Simulation summary

compound	space group	system	functional	volume [Å³/atom]
Nb2HfC3	Immm	-	SOGGA	11.3
hexagonal Ca3BAsO3	P63/mmc	-	DFT-PBEsol	16.6
tetragonal ordered LiIn0.5Ga0.5Se2	I-4	uniaxially strained by +3% along [001]	r2SCAN+D3(BJ)	24.4
Be3MgCd2Se6	C2	-	DFT (LDA)	21.0